Calculated properties

Calculations on V_O near the interface of amorphous HfO2 deposited on monolayer WSe2 (a-HfO2 side, 6.3 Å from interface 2, site with 3 Hf nearest neighbors) with HISS (remark: one site in one model; one charge is only metastable; the glass itself may hold the carrier; the defect moves or rebonds away from this site; not converged with the cell's size; a lower structure may be missing; the same calculation in HSE06 missed its lab check) yield a (+2/0) charge transition level above the VBM of monolayer WSe2 of 2.80 eV.
Calculations on the reaction SiH2CH3* → SiH(CH3)* + H* (decomposition of an adsorbed fragment; the group's H moves to a surface Si atom that is bonded to its site, and its Si atom bonds to a surface Si atom that is bonded to its site) at neighbouring atoms of two dimers in one row (Si-SiH2CH3 and Si-H) on otherwise clean Si(001)-2×1 (2.36 nm² cell) with HSE06-D3(BJ)//r2SCAN+rVV10 (remark: not checked against measurements; a bare dimer is flat rather than buckled in some state) yield an energy of reaction of -0.18 eV.
Calculations on gaseous CoCl2(OH2)⁺ (quintet, cation of: aquadichlorocobalt) with ωB97M-V//ωB97X-D3(BJ) (remark: the triplet is spin-contaminated, so the true gap may differ much) yield an electronic energy of the triplet state with respect to the quintet state of 0.43 eV.
Calculations on a Ga atom (bonded to 4 O; 3.05 Å from the defect) at an O vacancy (charge +2; the missing O was bonded to 2 In and 2 Zn; nearest metals Zn at 1.6 Å, Zn at 1.9 Å, In at 2.5 Å, In at 2.6 Å and Ga at 3.0 Å) in amorphous InGaZnO4 quenched at 270 K/ps with r2SCAN meta-GGA (remark: not checked against measurements; a learned potential made the glass; includes a lasting rearrangement of the glass; without the cell's charged background, about 0.2 eV higher per unit of positive charge; with the core hole its sign may differ) yield a Ga 1s XPS binding energy shift (initial-state approximation) referenced to the mean of all Ga sites in the defect-free film of -0.25 eV and a ΔE_B(Ga 1s, initial state) with respect to the same site in the defect-free cell of -0.06 eV.
With LAK on r2SCAN geometries, we obtain for an O atom (neighbours Zn at 1.93 Å (which has 4 O), Zn at 1.93 Å (3 O), Zn at 1.95 Å (4 O), Zn at 2.06 Å (4 O); 3.12 Å from the defect) at an O vacancy (charge +1; the missing O was bonded to 1 In and 2 Zn; nearest metals Zn at 1.9 Å, Zn at 1.9 Å, In at 2.1 Å, Zn at 3.3 Å and Zn at 3.4 Å) in amorphous InZnO_x (In/Zn = 1/2) (remark: a learned potential made the glass; this form is never the stable one in HSE06) a s-projected atomic spin population (PAW sphere) of 0.004 electrons and a p-electron spin moment of the atom within its PAW sphere of 0.051 electrons.
With binary-encounter-Bethe (BEB) theory on Hartree-Fock orbitals with an ωB97M-V threshold, we obtain for gaseous RuF2(CO)4 (name: tetracarbonyldifluororuthenium) (remark: not checked against measurements; Hartree-Fock's electronic state may differ from DFT's) a k_ion (Maxwellian electrons, k_BT = 2 eV) of 1.2e-16 m³/s, a k_ion (Maxwellian electrons, k_BT = 3 eV) of 1.2e-15 m³/s, a k_ion (Maxwellian electrons, k_BT = 5 eV) of 1e-14 m³/s and a k_ion (Maxwellian electrons, k_BT = 10 eV) of 7.1e-14 m³/s.
With optB88-vdW//r2SCAN+rVV10, we obtain for the reaction Ru(tmm)(CO)3 → Ru(tmm)(CO)2* + CO (Ru(tmm)(CO)3 = tricarbonyl(trimethylenemethane)ruthenium) at a full inhibitor layer of (dimethylamino)trimethylsilane (bound by SiMe3(NMe2) + H* → SiC3H9* + C2H7N; 2.7 per nm²), less one molecule per cell, on amorphous MoO3 with 4.1 OH per nm² (a model of molybdenum's native oxide) (1.46 nm² cell) (remark: not checked against measurements; from a constrained structure, not a true saddle; one patch of a glass that a learned potential made) a transition-state energy relative to the separated reactants of 0.75 eV and an increase in TS energy caused by the inhibitor, relative to the uninhibited surface, each at its best site of -0.16 eV.
With transition-state theory on r2SCAN+rVV10, we obtain for the reaction [C6H17N2Si]* + Hf(NEtMe)4 → NEtMe* + [C6H17N2Si]Hf(NEtMe)3* (Hf(NEtMe)4 = tetrakis(ethylmethylamido)hafnium) at a full inhibitor layer of bis(dimethylamino)dimethylsilane (bound by SiMe2(NMe2)2 → SiC6H17N2* + ½ H2; 1.9 per nm²), less one molecule per cell, on bare Ru(0001) slab (1.57 nm² periodic slab, gas held at 10 Pa) (remark: not checked against measurements; from a constrained structure, not a true saddle; the final products' energy is unknown; with estimated vibrations) a log10(r_net / s⁻¹) per site at 150 °C, competing reactions neglected of -22.0, a log10(r_net / s⁻¹) per site at 250 °C, competing reactions neglected of -19.1 and a log10(r_net / s⁻¹) per site at 350 °C, competing reactions neglected of -17.1.
Calculations on solid Ir(cod)(C5H6B) (C5H6B has SMILES B1C=CC=C[CH-]1) (molecular crystal (hypothetical), prototype: Rh analogue, space group: P21/c, f.u. per primitive cell: 4, disorder: approximated by an ordered model) with rev-vdW-DF2 (remark: this method missed its lab check on differences between like compounds; this functional's sublimation energies depend on the pseudopotentials) yield a vibrationless sublimation energy Δ_subE at 0 K of 100.0 kJ mol⁻¹, a Δ_subH at 298 K (approximated by static Δ_subE − 2RT) of 95.1 kJ mol⁻¹, a cohesive energy of the crystal relative to unrelaxed molecules of 106.9 kJ mol⁻¹ and an energy change on relaxing an isolated molecule from its crystal geometry of -6.9 kJ mol⁻¹.
With ωB97M-V/SMD//B3LYP-D4 with no outer waters, we obtain for the aqueous conversion of [Zn(C2H7NO)2(H2O)2]²⁺ (octahedral, singlet, ligand bound by 2 alcohol OH and 2 amine N, protonated at coordinated alcohol O ×2) to [Zn(C2H7NO)2(H2O)3]²⁺ (octahedral, singlet, ligand bound by 1 alcohol OH and 2 amine N, protonated at alcohol O and coordinated alcohol O) (balanced by liquid water; ligand, in any protonation state: ethanolamine) (remark: not checked against measurements) a Gibbs energy change under standard-state conditions at 25 °C of 17.3 kJ mol⁻¹.
With ωB97X-D3(BJ), we obtain for gaseous SeHBr (name: bromohydridoselenium) a harmonic wave number ν̃ of vibration 1 of 3 in order of increasing energy of 330 cm^-1, a harmonic wave number ν̃ of vibration 2 of 3 in order of increasing energy of 789 cm^-1 and a harmonic wave number ν̃ of vibration 3 of 3 in order of increasing energy of 2483 cm^-1.
Calculations on free-standing single layer of 1T-SnSe2 with one adsorbed titanium atom with rev-vdW-DF2 (remark: depends on the cell's size; a carrier spreads over the cell; such values missed their lab check) yield a (+2/+1) charge transition level above the VBM of -0.17 eV, a (+2/+1) charge transition level below the CBM of 0.88 eV and a charge-state transition energy E(+2/+1) on the absolute vacuum scale of -6.35 eV.